Compound, Method, Remark, Result
Ba0.5Sr0.5Hf0.25Ge0.75O3/Ag0.5K0.5TaO3 (substrate: GdScO3(001)), a dielectric-dependent hybrid+SOC, -, VBO (Ba0.5Sr0.5Hf0.25Ge0.75O3 − Ag0.5K0.5TaO3) -0.003 eV; computed band gap of Ba0.5Sr0.5Hf0.25Ge0.75O3 3.992 eV; computed band gap of Ag0.5K0.5TaO3 3.583 eV
amorphous SiO2/largely crystalline HfO2 with a mixed oxide layer of 50% Ca and 50% Po, r2SCAN with HSE06's opening, a learned potential made the glass, computed Eg(slab) 3.814 eV